Simulation summary

| Crystal | Space group | Functional | Electron-phonon resistivity at 300 K [μΩ cm] | expt. |
|---|---|---|---|---|
| β′-AgZn | - | GGA-PBEsol | 5.3 | AgZn (phase not stated): resistivity = 6.2 μΩ cm (298 K) |
| Pd5TlAs | P4/mmm, #123 | GGA-PBEsol | 12.8 | - |
| Sc2RuBe | P4/mmm, #123 | r²SCAN | 17.1 | - |
| NiCuZn | Imm2, #44 | GGA-PBEsol | 3.9 | - |
| Li3IrH2 | P-3m1, #164 | GGA-PBEsol | 19.5 | - |
| CsCu2Si | R-3m, #166 | r²SCAN | 26.2 | - |
| BaRuIrAs2 | I-4m2, #119 | GGA-PBEsol | 46.5 | - |
| LiBaAuBiP | P4/nmm, #129 | GGA-PBEsol | 29.6 | - |
| TiWMoC3 | R3m, #160 | GGA-PBEsol | 34.5 | - |
| NaMg2Pd2Pt | P4/mmm, #123 | r²SCAN | 3.8 | - |
| YMgAl | P-62m, #189 | r²SCAN | 35.7 | - |
| Pt2InSb | P-6m2, #187 | GGA-PBEsol | 10.0 | - |
| Li2PdCu2 | R-3m, #166 | r²SCAN | 4.9 | - |
| Zr5Pb3Se | P63/mcm, #193 | r²SCAN | 52.1 | - |
| Na3Ba2N | P-3m1, #164 | r²SCAN | 19.6 | - |
| Ta2TcOs | Fm-3m, #225 | r²SCAN | 29.5 | - |
| tetragonal tin monophosphide | - | r²SCAN | 8.6 | - |
| eta-Ti3N2 | R-3m, #166 | r²SCAN | 41.8 | - |
| YCdPb | I4/mmm, #139 | GGA-PBEsol | 19.6 | - |
| Li2PdPt | Imm2 | GGA-PBEsol | 4.2 | - |
| Ag4O | P-43m, #215 | GGA-PBEsol | 49.3 | - |
| Sr2RhH4 | I4/mmm | GGA-PBEsol | 16.2 | - |
| Ti4N3 | R-3m | GGA-PBEsol | 54.3 | - |
| CaAg2Si2 | I4/mmm | r²SCAN | 8.9 | - |